Simulation summary

MoTaS3Te (P3m1), (0001) plane strained biaxially by +2%
functional: DFT (LDA)
mean density of states in a window of roughly ±0.2 eV centred on EF: 0.623 states/eV per atom
maximum site-projected spin moment: 0.000 Bohr magnetons

Pd7Ti (Fm-3m)
functional: EAM (force field)
remark: without LO-TO splitting
ω_max(Γ): 268 cm^-1

NiAs-type magnesium selenide (P63/mmc)
functional: r²SCAN+D3(BJ)
volume: 20.0 Å3/atom

SbS (P-3m1)
functional: rVV10
volume: 26.4 Å3/atom

gamma''-NbNi3 (I4/mmm)
functional: r²SCAN+rVV10
mean density of states in a window of roughly ±0.4 eV centred on EF: 0.482 states/eV per atom

Al7Ag (C2/m)
functional: DFT-r2SCAN
average distance from the Ag site to its 12 nearest neighbors: 2.840 Å

Ga4ZnP4S (R3m), (11-20) plane strained biaxially by +1.5%
functional: DFT-HSE06
calculated band-gap energy: 2.18 eV

MoNbTa2P4 (Pmm2)
functional: DFT-r2SCAN
volume: 15.5 Å3/atom

TiTaCu2 (P2/m)
functional: DFT-r2SCAN
calculated band-gap energy: 0.00 eV

WInAlO6 (P312), (10-10) plane strained biaxially by -1%
functional: DFT-r2SCAN
volume: 10.4 Å3/atom

LaYTl2Te3S (Pm)
functional: WC
enthalpy of formation: -1.20 eV atom⁻¹

Hf2Se3Te (Cm), at 4 GPa
functional: r²SCAN+D3(BJ)
lattice constant a: 13.72 Å
lattice parameter b: 3.727 Å
c lattice constant: 6.454 Å
ρ: 8.222 g/cc
mean NN distance: 2.669 Å
shortest Se nearest-neighbour distance: 2.624 Å